DFT results

With PET-MAD-S 1.6 (machine-learned potential), we obtain for AlN (F-43m) a modulus of rigidity (Hill average) of 132.3 GPa, a Young's modulus (Voigt–Reuss–Hill average) of 322.6 GPa, a stiffness matrix element C11 of 292.0 GPa, a stiffness matrix element C12 of 141.5 GPa, a stiffness matrix element C44 of 192.9 GPa and a polycrystalline Poisson's ratio ν (Hill average) of 0.220. When AlN (P63mc) is measured, the shear modulus is 127 GPa (ceramic, hot pressed, 1% porosity), the Young's modulus is 308 GPa (298 K) and the Poisson's ratio is 0.24 (ceramic, substrate material). With PET-OMAD-S (machine-learned potential), we obtain for CuYMgAs$_{2}$ (#156) a modulus of rigidity (Hill average) of 39.72 GPa, a Young's modulus (Voigt–Reuss–Hill average) of 100.8 GPa, a stiffness matrix element C11 of 142.2 GPa, a stiffness matrix element C12 of 46.86 GPa, a stiffness matrix element C13 of 45.28 GPa and a stiffness matrix element C33 of 104.0 GPa. Calculations on GaInP$_{2}$ (#156) (superlattice period 2 + 2) with HSE06 yield a modulus of rigidity (Hill average) of 43.13 GPa, a Young's modulus (Voigt–Reuss–Hill average) of 108.7 GPa, a polycrystalline Poisson's ratio ν (Hill average) of 0.260, a Vickers hardness (empirical model) of 6.513 GPa, a v$_{L}$ (polycrystal) of 5.459 km s⁻¹ and a transverse wave speed c$_{T}$ in a polycrystalline solid of 3.110 km s⁻¹. Calculations on CdZnCr$_{2}$Hf$_{4}$ (#47) (superlattice period 1 + 1) with MACE-MPA-0 (machine-learned potential) yield a modulus of rigidity (Hill average) of 51.00 GPa, a Young's modulus (Voigt–Reuss–Hill average) of 132.3 GPa, a polycrystalline Poisson's ratio ν (Hill average) of 0.297, a v$_{L}$ (polycrystal) of 3.960 km s⁻¹, a transverse wave speed c$_{T}$ in a polycrystalline solid of 2.126 km s⁻¹ and a Debye temperature Θ$_{D}$ from the average sound velocity of 268.1 K. Calculations on Al$_{2}$PdNiMg$_{4}$ (#187) (superlattice period 1 + 1) with MACE-MPA-0 (machine-learned potential) yield a modulus of rigidity (Hill average) of 42.25 GPa, a Young's modulus (Voigt–Reuss–Hill average) of 106.4 GPa, a highest phonon frequency at q = 0 for the cell used in the calculation of 318.2 1/cm, a polycrystalline Poisson's ratio ν (Hill average) of 0.259, a v$_{L}$ (polycrystal) of 5.886 km s⁻¹ and a transverse wave speed c$_{T}$ in a polycrystalline solid of 3.358 km s⁻¹. Calculations on BaSrCuO3 (Pmmn) (2 + 2 superlattice) with MACE-MPA-0 (machine-learned potential) yield a modulus of rigidity (Hill average) of 46.64 GPa, a Young's modulus (Voigt–Reuss–Hill average) of 119.1 GPa, a polycrystalline Poisson's ratio ν (Hill average) of 0.276, a v$_{L}$ (polycrystal) of 5.124 km s⁻¹, a transverse wave speed c$_{T}$ in a polycrystalline solid of 2.849 km s⁻¹ and a Debye temperature Θ$_{D}$ from the average sound velocity of 373.3 K. Calculations on ScCdMgN (#13) (superlattice period 2 + 2) with PET-MAD-S 1.6 (machine-learned potential) yield a modulus of rigidity (Hill average) of 31.13 GPa, a Young's modulus (Voigt–Reuss–Hill average) of 80.91 GPa, a polycrystalline Poisson's ratio ν (Hill average) of 0.299, a v$_{L}$ (polycrystal) of 4.875 km s⁻¹, a transverse wave speed c$_{T}$ in a polycrystalline solid of 2.608 km s⁻¹ and a Debye temperature Θ$_{D}$ from the average sound velocity of 332.5 K. With SevenNet-l3i5 (machine-learned potential), we obtain for Pt$_{3}$Ni$_{3}$Mo$_{2}$ (#166) (superlattice period 1 + 1) a modulus of rigidity (Hill average) of 78.16 GPa, a Young's modulus (Voigt–Reuss–Hill average) of 211.3 GPa, a polycrystalline Poisson's ratio ν (Hill average) of 0.352, a v$_{L}$ (polycrystal) of 4.928 km s⁻¹, a transverse wave speed c$_{T}$ in a polycrystalline solid of 2.356 km s⁻¹ and a Debye temperature Θ$_{D}$ from the average sound velocity of 326.9 K. Calculations on LiBS$_{2}$ (#122) with MACE-MPA-0 (machine-learned potential) yield a modulus of rigidity (Hill average) of 39.09 GPa, a Young's modulus (Voigt–Reuss–Hill average) of 100.8 GPa, a stiffness matrix element C11 of 140.9 GPa, a stiffness matrix element C12 of 44.38 GPa, a stiffness matrix element C13 of 63.54 GPa and a stiffness matrix element C33 of 97.51 GPa. With SevenNet-l3i5 (machine-learned potential), we obtain for RuNiNb$_{2}$ (#123) (superlattice period 1 + 1) a modulus of rigidity (Hill average) of 26.43 GPa, a Young's modulus (Voigt–Reuss–Hill average) of 76.07 GPa, a stiffness matrix element C11 of 238.1 GPa, a stiffness matrix element C12 of 170.0 GPa, a stiffness matrix element C13 of 208.4 GPa and a stiffness matrix element C33 of 276.1 GPa. Calculations on AgAuIn4 (P-3m1) (2 + 2 superlattice) with HSE06 yield a modulus of rigidity (Hill average) of 16.52 GPa, a Young's modulus (Voigt–Reuss–Hill average) of 44.85 GPa, a polycrystalline Poisson's ratio ν (Hill average) of 0.357, a v$_{L}$ (polycrystal) of 2.839 km s⁻¹, a transverse wave speed c$_{T}$ in a polycrystalline solid of 1.338 km s⁻¹ and a Debye temperature Θ$_{D}$ from the average sound velocity of 157.8 K. Calculations on CoZr$_{2}$ (#139) with MACE-MPA-0 (machine-learned potential) yield a modulus of rigidity (Hill average) of 35.42 GPa, a Young's modulus (Voigt–Reuss–Hill average) of 96.99 GPa, a stiffness matrix element C11 of 181.0 GPa, a stiffness matrix element C12 of 90.24 GPa, a stiffness matrix element C13 of 99.20 GPa and a stiffness matrix element C33 of 173.1 GPa. With PET-OMat-S+D3(BJ) (machine-learned potential), we obtain for LiTlBr4 (C2/m) a modulus of rigidity (Hill average) of 7.94 GPa, a Young's modulus (Voigt–Reuss–Hill average) of 20.60 GPa, a highest phonon frequency at q = 0 for the cell used in the calculation of 269.6 1/cm and a polycrystalline Poisson's ratio ν (Hill average) of 0.298. Calculations on TaWRu4In2 (P-3m1) (3 + 3 superlattice) with PET-OMat-S (machine-learned potential) yield a modulus of rigidity (Hill average) of 66.69 GPa, a Young's modulus (Voigt–Reuss–Hill average) of 181.8 GPa, a polycrystalline Poisson's ratio ν (Hill average) of 0.363, a v$_{L}$ (polycrystal) of 4.888 km s⁻¹, a transverse wave speed c$_{T}$ in a polycrystalline solid of 2.268 km s⁻¹ and a Debye temperature Θ$_{D}$ from the average sound velocity of 301.9 K. With PET-OMat-S (machine-learned potential), we obtain for Pu2Ir3Rh3B4 (P6/mmm) (1 + 1 superlattice) a modulus of rigidity (Hill average) of 119.2 GPa, a Young's modulus (Voigt–Reuss–Hill average) of 303.4 GPa, a stiffness matrix element C11 of 382.3 GPa, a stiffness matrix element C12 of 139.4 GPa, a stiffness matrix element C13 of 147.5 GPa and a stiffness matrix element C33 of 370.6 GPa. Calculations on InScK$_{2}$O$_{4}$ (#187) (superlattice period 2 + 2) with SevenNet-0 (machine-learned potential) yield a modulus of rigidity (Hill average) of 47.10 GPa, a Young's modulus (Voigt–Reuss–Hill average) of 120.6 GPa, a polycrystalline Poisson's ratio ν (Hill average) of 0.280, a v$_{L}$ (polycrystal) of 5.989 km s⁻¹, a transverse wave speed c$_{T}$ in a polycrystalline solid of 3.309 km s⁻¹ and a Debye temperature Θ$_{D}$ from the average sound velocity of 449.4 K. Calculations on Co$_{2}$NbMg (#225) with MACE-MPA-0 (machine-learned potential) yield a modulus of rigidity (Hill average) of 72.44 GPa, a Young's modulus (Voigt–Reuss–Hill average) of 188.7 GPa, a stiffness matrix element C11 of 229.6 GPa, a stiffness matrix element C12 of 124.4 GPa, a stiffness matrix element C44 of 89.80 GPa and a polycrystalline Poisson's ratio ν (Hill average) of 0.303. With PET-OMAD-S (machine-learned potential), we obtain for Ga4P2SbAs (Cm) (1 + 1 superlattice) a modulus of rigidity (Hill average) of 37.23 GPa, a Young's modulus (Voigt–Reuss–Hill average) of 93.88 GPa, a highest phonon frequency at q = 0 for the cell used in the calculation of 342.5 1/cm, a polycrystalline Poisson's ratio ν (Hill average) of 0.261, a Vickers hardness (empirical model) of 5.621 GPa and a v$_{L}$ (polycrystal) of 4.834 km s⁻¹. With SevenNet-l3i5 (machine-learned potential), we obtain for MoWB4 (R3m) (1 + 1 superlattice) a modulus of rigidity (Hill average) of 133.7 GPa, a Young's modulus (Voigt–Reuss–Hill average) of 353.6 GPa, a highest phonon frequency at q = 0 for the cell used in the calculation of 750.2 1/cm, a polycrystalline Poisson's ratio ν (Hill average) of 0.323, a v$_{L}$ (polycrystal) of 7.275 km s⁻¹ and a transverse wave speed c$_{T}$ in a polycrystalline solid of 3.722 km s⁻¹. Calculations on AgCuPd$_{3}$Sb (#47) (superlattice period 1 + 1) with PET-MAD-S 1.6 (machine-learned potential) yield a modulus of rigidity (Hill average) of 40.52 GPa, a Young's modulus (Voigt–Reuss–Hill average) of 109.6 GPa, a polycrystalline Poisson's ratio ν (Hill average) of 0.352, a v$_{L}$ (polycrystal) of 4.077 km s⁻¹, a transverse wave speed c$_{T}$ in a polycrystalline solid of 1.946 km s⁻¹ and a Debye temperature Θ$_{D}$ from the average sound velocity of 259.5 K. With EAM (force field), we obtain for Pt$_{2}$Ni$_{2}$Ti (#13) (superlattice period 2 + 2) a modulus of rigidity (Hill average) of 51.07 GPa, a Young's modulus (Voigt–Reuss–Hill average) of 140.6 GPa, a polycrystalline Poisson's ratio ν (Hill average) of 0.376, a v$_{L}$ (polycrystal) of 4.355 km s⁻¹, a transverse wave speed c$_{T}$ in a polycrystalline solid of 1.940 km s⁻¹ and a Debye temperature Θ$_{D}$ from the average sound velocity of 273.1 K. Calculations on AlPtCoTa (#51) with EAM (force field) yield a modulus of rigidity (Hill average) of 50.62 GPa, a Young's modulus (Voigt–Reuss–Hill average) of 138.3 GPa, a highest phonon frequency at q = 0 for the cell used in the calculation of 318.2 1/cm, a polycrystalline Poisson's ratio ν (Hill average) of 0.366, a v$_{L}$ (polycrystal) of 4.304 km s⁻¹ and a transverse wave speed c$_{T}$ in a polycrystalline solid of 1.980 km s⁻¹. Calculations on GaInHf$_{4}$C$_{2}$ (#164) (superlattice period 3 + 3) with PET-MAD-S 1.6 (machine-learned potential) yield a modulus of rigidity (Hill average) of 91.23 GPa, a Young's modulus (Voigt–Reuss–Hill average) of 219.1 GPa, a polycrystalline Poisson's ratio ν (Hill average) of 0.201, a v$_{L}$ (polycrystal) of 4.623 km s⁻¹, a transverse wave speed c$_{T}$ in a polycrystalline solid of 2.829 km s⁻¹ and a Debye temperature Θ$_{D}$ from the average sound velocity of 363.1 K. With PET-OMat-S (machine-learned potential), we obtain for RuFeV$_{2}$ (#47) (superlattice period 3 + 3) a modulus of rigidity (Hill average) of 63.42 GPa, a Young's modulus (Voigt–Reuss–Hill average) of 173.4 GPa, a polycrystalline Poisson's ratio ν (Hill average) of 0.367, a v$_{L}$ (polycrystal) of 6.009 km s⁻¹, a transverse wave speed c$_{T}$ in a polycrystalline solid of 2.751 km s⁻¹ and a Debye temperature Θ$_{D}$ from the average sound velocity of 394.4 K.